Computed values

Calculations on titanium diffusion along the (11-23)[1-100] symmetric tilt grain boundary in hexagonal close-packed ruthenium with PBEsol (remark: the same calculation in r2SCAN missed its lab check) yield a migration barrier of the pair of substitutional Ti and a vacancy on Ru sites (along [1-100]) of 1.44 eV, a migration barrier of the pair of substitutional Ti and a vacancy on Ru sites (along [11-2-2]) of 1.76 eV and a migration barrier of the Ti interstitial or interstitialcy (along [1-100]) of 0.88 eV.